First-principles data

amorphous gallium zinc oxide with an atomic Ga:Zn ratio of 1:2, Zn atom (bonded to 4 O at 1.95 to 2.02 Å), non-defective cell, melt-quench realization 2
functional: r²SCAN with semicore states
remark: such values missed their lab check; a learned potential made the glass
⁶⁷Zn quadrupolar coupling constant C_Q: 8.1 MHz